Formula  Space group  System  Functional  Remark  Formation energy E_f [eV]
NbZrBa2O6  #225  neutral Va_Ba, 30-atom supercell, referenced to the pure elements  GGA-PBE  -  2.5
Sn2CdZn3O8  #6  neutral Va_Zn (site 1 of 3), 28-atom supercell, referenced to the pure elements  GGA-PBEsol  -  4.7
HfSrSb2  #166  neutral Va_Hf, 28-atom supercell, referenced to the pure elements  GGA-PBEsol  -  3.2
SnGe3Se3Te  #6  neutral Va_Sn, 32-atom supercell, referenced to the pure elements  PET-OMAD-S (machine-learned potential)  doubtful: it includes the strain energy of another functional's geometry  1.4
Mo2W2Se7Te  #8  neutral Mo_Se (site 1 of 7), 24-atom supercell, referenced to the pure elements  rVV10  -  4.8
NbP  I41md  neutral Nb vacancy, 36-atom cell, P-rich  r²SCAN  doubtful: it includes the strain energy of another functional's geometry  2.4
Co8NbTa2Ti  #156  neutral Va_Ta (next to 12 Co, 3 Nb and 1 Ti), 36-atom supercell, referenced to the pure elements  GGA-PBEsol  -  2.6
scandium orthoaluminate  #161  neutral H_i, 70-atom supercell, referenced to the pure elements  RPBE  doubtful: it includes the strain energy of another functional's geometry  3.6
magnesium aluminium oxide spinel  -  neutral Va_Al, 28-atom supercell, referenced to the pure elements  LDA  -  13.0
GST-124  -  neutral Va_Te (next to 3 Ge and 3 Sb) in a sheet, 28-atom supercell, referenced to the pure elements  r²SCAN  -  1.6
Hf2ZrTiO8  C2/m  neutral Ti-on-Hf antisite, 36-atom cell, from the pure elements  GGA-PBE  doubtful  1.5
Bi2SO5  #39  neutral Va_Bi (5-fold site), 32-atom supercell, referenced to the pure elements  MACE-MPA-0 (machine-learned potential)  doubtful: it includes the strain energy of another functional's geometry  5.3
Al4CuTi  #119  neutral Va_Cu, 24-atom supercell, referenced to the pure elements  GGA-PBE  -  1.0
Al7Cu  #10  neutral C_i, in the aluminum-rich limit, using a cell of 32 atoms  PET-MAD-S 1.6 (machine-learned potential)  -  1.4
Cd8Au5  #217  neutral Au_i, in the cadmium-rich limit, using a cell of 26 atoms  r²SCAN  doubtful  0.5
SnGe7  #215  neutral Va_Ge (next to 4 Ge), in the germanium-rich limit, using a cell of 32 atoms  r²SCAN  doubtful: it includes the strain energy of another functional's geometry  3.0